Q: What does HSE06 give for an atomically thin sheet of Sn3Se4 (R-3m, #166) (thickness 1 layer) (remark: doubtful: it includes the strain energy of another functional's geometry)?
A: The energy of formation is -0.3 eV/atom.

Q: What does PET-OMat-S (machine-learned potential) give for KRb2TiCl6 (R-3, #148)?
A: The energy of formation is -2.0 eV/atom.

Task: estimate the PET-OMAD-S (machine-learned potential) result for Pb3ZnSTeSe2 (Amm2).
Answer: energy of formation -0.4 eV/atom

Task: estimate the r²SCAN+SOC result for ZrTa3W8 (P3m1, #156) (remark: doubtful: it includes the strain energy of another functional's geometry).
Answer: energy of formation 0.0 eV/atom

Task: estimate the rVV10+SOC result for ordered LaRuIrAs1.5P0.5 (C2, #5).
Answer: energy of formation -0.7 eV/atom

Task: estimate the PET-OMat-S (machine-learned potential) result for Sc5IrPt4 (P4/mmm, #123).
Answer: energy of formation -1.2 eV/atom

Q: What does r²SCAN+SOC give for HfTiGe (I4/mmm)?
A: The energy of formation is -0.7 eV/atom.

Q: What does PBEsol give for Fe4PdPtNi10 (P2/m, #10)?
A: The energy of formation is -0.1 eV/atom.

Task: estimate the PBEsol result for FePdNi3 (P-1, #2).
Answer: energy of formation 0.0 eV/atom

Task: estimate the rMS-RPBEl result for Cu4Al2InBS8 (C2, #5) (remark: doubtful: it includes the strain energy of another functional's geometry).
Answer: energy of formation -0.5 eV/atom

Task: estimate the r²SCAN result for Ta4CN3 (P-6m2).
Answer: energy of formation -1.1 eV/atom

Task: estimate the PBEsol result for MnCo4Ni4 (I4/mmm).
Answer: energy of formation 0.0 eV/atom

Task: estimate the r²SCAN result for an atomically thin sheet of MnPd2O6 (P-31m, #162) (thickness 1 layer) (remark: doubtful: it includes the strain energy of another functional's geometry).
Answer: energy of formation -0.9 eV/atom

Q: What does r²SCAN give for BeCdSe2 (Pmc21)?
A: The energy of formation is -0.8 eV/atom.

Task: estimate the MACE-MPA-0+D3(BJ) (machine-learned potential) result for Y16Sc3Al5O36 (P1, #1).
Answer: energy of formation -3.6 eV/atom

Task: estimate the r²SCAN+D3(BJ) result for an atomically thin sheet of MnS2O6F2 (P-3, #147) (thickness 1 layer).
Answer: energy of formation -1.8 eV/atom